tetragonal SrScIn intermetallic [P4/nmm, tetragonal], (1 0 0)-oriented surface, d$_{slab}$ = 4.9 Å by r²SCAN => E$_{vac}$ − E$_{CBM}$ 2.42 eV